DFT results

VCo in Cmmm / DFT-r2SCAN / density of states within about 0.4 eV of the Fermi level 1.123 states/eV per atom / highest zone-centre vibration of the computed cell 299.9 cm⁻¹
La2Zn2PSbO2 in P4mm, under uniaxial strain of -1.5% in the [100] direction / sX-LDA / computed band gap 0.59 eV
RbLaPbF6 in P3 / r²SCANh / computed band gap 6.50 eV
Cd2PbZnSe4 in I-42m / DFT-r2SCAN / mean electron mass 0.31 m_e